DFT results

the Al7Au3Ho(10-11) surface (R-3c, no. 167) (AuAl-terminated, with Ho beneath) was studied in DFT-r2SCAN, where its electron work function equals 4.03 eV. the Co3Mn4(11-20) surface (R-3, no. 148) (MnCo-terminated, with Co beneath) was studied in DFT-r2SCAN, where its electron work function equals 4.19 eV. the V6MgO15(001) surface (Cm, no. 8) (terminated by a half-occupied layer of O, with 2 O beneath) was studied in DFT-r2SCAN, where its electron work function equals 6.65 eV. Within r2SCAN+rVV10, the Ga3Ba12O4(211) surface (Im-3, no. 204) (Ba-terminated, with Ba and Ba beneath) is found to have an electron work function of 2.43 eV. Within DFT-r2SCAN, the Heusler GaHfCo2(100) surface (terminated by a half-occupied layer of Co, with HfGa beneath) is found to have an electron work function of 4.17 eV. Within DFT-r2SCAN, the TiGe2(10-10) surface (P6_222, no. 180) (terminated by 2 Ge, with Ge beneath) is found to have an electron work function of 4.39 eV. Within DFT-r2SCAN, the half-Heusler RhHfSb(100) surface (terminated by a half-occupied layer of Rh, with HfSb beneath) is found to have an electron work function of 3.62 eV. Within DFT-r2SCAN, the Ti7SiN8(100) surface (Fm-3m, no. 225) (Ti3SiN4-terminated, with N beneath) is found to have an electron work function of 3.05 eV. the Al3Fe3Si2(10-1) surface (P-1, no. 2) (FeSi-terminated, with Al beneath) was studied in DFT-r2SCAN, where its electron work function equals 4.09 eV. Within DFT-r2SCAN, the Ga2BaH2(10-11) surface (P-3m1, no. 164) (H-terminated, with Ga beneath) is found to have an electron work function of 3.54 eV. Within DFT-r2SCAN, the Zn4MgY5(100) surface (P4/mmm, no. 123) (terminated by 5 Y, with MgZn4 beneath) is found to have an electron work function of 3.04 eV. the C15 Co2Y(111) surface (Y-terminated, with 3 Co beneath) was studied in DFT-r2SCAN, where its electron work function equals 2.35 eV. the Ru2CaAs2(001) surface (I4/mmm, no. 139) (terminated by a half-occupied layer of Ca, with As beneath) was studied in DFT-r2SCAN, where its electron work function equals 2.00 eV. the CuBaN(100) surface (C2/c, no. 15) (Ba-terminated, with N beneath) was studied in DFT-r2SCAN, where its electron work function equals 1.78 eV. Within DFT-r2SCAN, the SnCdCa(11-21) surface (P-62m, no. 189) (CdSn-terminated, with Ca beneath) is found to have an electron work function of 3.61 eV. Within DFT-r2SCAN, the Al4AuScGe2(10-11) surface (R-3m, no. 166) (Al-terminated, with Ge beneath) is found to have an electron work function of 4.64 eV. Within DFT-r2SCAN, the Sc4TeS2(100) surface (Cmcm, no. 63) (Sc4TeS2-terminated, with Sc4TeS2 beneath) is found to have an electron work function of 3.16 eV. Within DFT-r2SCAN, the Al14Mg13(100) surface (Im-3m, no. 229) (terminated by 4 Mg, with 4 Al beneath) is found to have an electron work function of 3.76 eV. Within DFT-r2SCAN, the (001) surface of Fe5CoAl6 (P2/m) (ending in 2 Al over 2 Fe) is found to have an electron work function of 4.66 eV. Within DFT-r2SCAN, the AuNi3Si6(10-11) surface (R-3m, no. 166) (Si-terminated, with Au beneath) is found to have an electron work function of 4.81 eV. Within DFT-r2SCAN, the (103) surface of ThCr2Si2-type BaCo2As2 (I4/mmm) (ending in Co over As) is found to have an electron work function of 3.42 eV. Within DFT-r2SCAN, the (10-11) surface of Ba6In5N (R-3c) (ending in In over Ba) is found to have an electron work function of 2.56 eV. Within DFT-r2SCAN, the Rh(10-11) surface (P6_3/mmc, no. 194) (Rh-terminated, with Rh and Rh beneath) is found to have an electron work function of 4.98 eV. In experiments on Rh (phase not stated), the work function is 4.8 eV (polycrystal, from Richardson plot, thermionic emission). Within DFT-r2SCAN, the Al12Si(100) surface (Im-3, no. 204) (terminated by 4 Al, with Al4Si beneath) is found to have an electron work function of 4.11 eV.